DFT results

F-covered α-cristobalite SiO₂(101), 4.9 F per nm², ligand transfer F* + Hhfac → hfac* + HF, which hands hfac to a top Si atom (originally bonded to 3 O and 1 F), cell area 1.63 nm²; transition-state theory on HSE06-D3(BJ)//r2SCAN+rVV10 (remark: r2SCAN+rVV10 missed its lab check on barriers; the products lie above the transition state); log10 of the rate per empty site in s⁻¹ for gas-phase reactant at 1 Torr crossing the barrier at 150 °C: -12.3; log10 of the rate per empty site in s⁻¹ for gas-phase reactant at 1 Torr crossing the barrier at 250 °C: -10.1; log10 of the rate per empty site in s⁻¹ for gas-phase reactant at 1 Torr crossing the barrier at 350 °C: -8.7; log10 of the surface reaction rate constant in s⁻¹ at 150 °C, from the adsorbed state: -4.0; log10 of the surface reaction rate constant in s⁻¹ at 250 °C, from the adsorbed state: -1.0; log10 of the surface reaction rate constant in s⁻¹ at 350 °C, from the adsorbed state: 1.0
Si(001)-(2×1)-H surface with the in-plane lattice strained −1.5% from its unstrained value, reaction Ge2H6(g) + H* → GeH3* + GeH4(g) (exchange with a surface group; the molecule's Ge atom gives one of its own H atoms to the leaving group, and takes the surface's) at a surface Si atom, surface supercell of 2.29 nm²; transition-state theory on RPBE//r2SCAN+rVV10 (remark: not checked against measurements); base-10 logarithm of the per-site rate (s⁻¹, per free site) of barrier crossing from the gas at 1 Torr and 400 °C: -11.1; base-10 logarithm of the per-site rate (s⁻¹, per free site) of barrier crossing from the gas at 1 Torr and 600 °C: -7.9; base-10 logarithm of the per-site rate (s⁻¹, per free site) of barrier crossing from the gas at 1 Torr and 800 °C: -5.8; base-10 logarithm of the per-site rate (s⁻¹, per free site) of barrier crossing from the gas at 1 Torr and 1000 °C: -4.4